DFT results

* MgZnO2 [P3m1], neutral Mg vacancy, under +2% of biaxial strain in the (0001) plane, 36-atom cell, from the pure elements: PET-OMat-S (machine-learned potential) energy of formation 8.10 eV